First-principles data

tetragonal Al₃Ru₄Mo [P4/mmm, tetragonal], neutral vacancy on the ruthenium sublattice, 32-atom supercell, referenced to the pure elements
functional: PET-OMAD-S (machine-learned potential)
formation energy: 2.10 eV

tetragonal Zn₂SrAs₂ [I4/mmm, tetragonal]
functional: PBEsol
atomic volume: 21.0 Å³/atom

monoclinic GaCuV₂(0 1 0) slab [P2₁/m, monoclinic], t_film = 4.7 Å
functional: r2SCAN
mean NN distance: 2.463 Å
film thickness t from the outermost nuclear positions: 3.303 Å
separation of the closest pair of atoms: 2.409 Å

tetragonal Sc₃Y₅ [P4mm, tetragonal], neutral vacancy on the scandium sublattice (next to 4 Sc and 8 Y), 32-atom supercell
functional: HSE12s
electronic DOS in a window of about ±0.4 eV centered on the Fermi energy: 1.546 states/eV per atom

La2ZnO2 [I4/mmm]
functional: r2SCAN
electronic DOS in a window of about ±0.4 eV centered on the Fermi energy: 0.512 states/eV per atom

tetragonal SnGaIr₂Ba [P4/nmm, tetragonal]
functional: BEEF-vdW
electronic DOS in a window of about ±0.4 eV centered on the Fermi energy: 0.476 states/eV per atom

trigonal AuPt₂Sr₆(10-11) slab [P-31m, trigonal], t_film = 9.5 Å
functional: r2SCAN+rVV10
calculated E_gap: 0.00 eV

hcp cobalt metal(0001) slab, t_film = 17.9 Å
functional: r2SCAN
WF: 4.98 eV
lab value: work function 5.2 eV (single crystal, (0001) face, angle-resolved photoemission)